Calculated properties

Within DFT-PBE, tetragonal Al2FeLa3O9 (No. 123) (remark: doubtful) is found to have a highest spin magnetic moment among all atomic sites of 2.119 μB.
Within DFT-PBE, tetragonal EuGe2Pd2 (No. 129) (-0.75% biaxial strain in the (110) plane) is found to have a highest spin magnetic moment among all atomic sites of 6.485 μB, an energy difference ΔE with respect to the unstrained lattice of 0.781 meV atom⁻¹ and an average of the two in-plane principal stresses (tension taken as positive) of -0.718 GPa.
Within DFT-PBE, HfTiV2O8 (Pm) is found to have a highest spin magnetic moment among all atomic sites of 1.016 μB.
Cl6Cs2GdLi elpasolite was studied in PBE+U, where its highest spin magnetic moment among all atomic sites equals 6.850 μB.